Simulation summary

When NEt3 adsorbed on hydroxylated monoclinic ZrO2(-111), with 4.5 bridging OH per nm² (intact molecule, surface coverage 0.75 nm^-2) is calculated with rev-vdW-DF2//r2SCAN+rVV10 (remark: not checked against measurements), the adsorption energy (negative if bound) is -0.72 eV. We ran r2SCAN on r2SCAN+rVV10 geometries on a surface Al atom (bonded to F and 4 O, and to F of the adsorbate; 3.4 Å below the adsorbate-free surface's top heavy atom) beside reacted SiF4 (split into F3Si (on Al, F and O) and F (on Al)) on amorphous Al$_2$O$_3$ bearing 7.2 fluorine atoms per square nanometer (coverage 0.90 × 10¹⁴ cm⁻²) (remark: one small patch, and a learned potential made the glass; the surface is metastable, as it has a lower form; other products may be lower) and found that its Bader charge of Al (ground state) is 2.53 e and its Bader charge of Al (with the core hole, counting its charge) is 3.02 e. When a vacuum-separated HfO$_2$ (100) slab containing 6 cation layers and constructed from the monoclinic structure (space group P21/c) (under -3% biaxial strain, clean surfaces) is calculated with PBEsol on r2SCAN+rVV10 geometries (remark: not checked against measurements), the surface energy (mean of both faces, relative to the equally strained crystal) is 1.9 J/m², the energy relative to the bulk monoclinic (P21/c) phase without strain is 588.6 meV per cation, the energy of the equally strained crystal that it was cut from relative to the bulk monoclinic (P21/c) phase without strain is 81.2 meV per cation and the magnitude of the difference between its faces' vacuum levels is 0.00 eV. When a Zn atom (bonded to 3 O and 1 H; to 4 O without the defect; 1.93 Å from the defect) at an O vacancy holding one H (charge -1; as H on metal; the missing O was bonded to 2 In, 1 Ga and 1 Zn; nearest metals In at 2.0 Å, Zn at 2.0 Å, Ga at 2.5 Å, In at 2.6 Å and Zn at 3.1 Å) in amorphous indium gallium zinc oxide with an atomic ratio of In:Ga:Zn = 1:3:6 is calculated with LAK on r2SCAN geometries (remark: such values missed their lab check; a learned potential made the glass; the structure isn't a minimum in HSE06; metals trap two of the electrons, and in HSE06 such forms are almost never as stable as charge +1; includes a lasting rearrangement of the glass), the quadrupole coupling C_Q of ⁶⁷Zn is 42.3 MHz. We ran r2SCAN on tantalum nitride (P$\bar{6}$m2) (WC structure, uniaxial tensile stress along [0001] superimposed on a constant 4 GPa hydrostatic pressure, stress and strain measured from the pressurized state) (remark: past the first instability in r2SCAN) and found that its transverse strain (along [2-1-10], at 32.5% tensile strain) is -2.2 %, its transverse strain (along [2-1-10], at 35% tensile strain) is -2.2 % and its transverse strain (along [2-1-10], at 37.5% tensile strain) is -2.4 %. We ran r2SCAN+rVV10//rev-vdW-DF2 on the scandium monosilicide (021) surface (Cmcm) (outer planes as cut: Si/Si/Sc/Sc at depths of 0.0/0.5/1.6/1.8 Å, axes: 4.0 × 9.9 × 3.7 Å) (remark: not checked against measurements) and found that its surface energy (at mid-range chemical potentials) is 2.3 J/m². When cleavage along a (0001) plane decorated with O interstitials in ruthenium (P6$_3$/mmc) (O coverage 3.95 atoms nm⁻² or 1 per 4 primitive 1×1 cells, no net cell charge, cleavage through a 2.13 Å interlayer gap) is calculated with r2SCAN+rVV10 on r2SCAN geometries (remark: not checked against measurements), the change in the rigid work of separation per O atom (from the pure crystal's) is -2.74 eV, the peak traction (in rigid separation, estimated at r2SCAN's peak opening) is 37.2 GPa and the relative change in the peak traction (from the pure crystal's, estimated at r2SCAN's peak opening) is -11.5 %. We ran HSE06 on r2SCAN geometries on an O atom (bonded to 3 In; 3.55 Å from the defect) at an O vacancy (charge 0; the missing O was bonded to 3 In; nearest metals In at 1.5 Å, In at 1.9 Å, In at 2.9 Å, In at 3.5 Å and In at 3.7 Å) in amorphous indium gallium zinc oxide with an atomic ratio of In:Ga:Zn = 4:1:1 (remark: such values missed their lab check; a learned potential made the glass; the structure isn't a minimum in HSE06) and found that its quadrupole coupling C_Q of ¹⁷O is 4.65 MHz.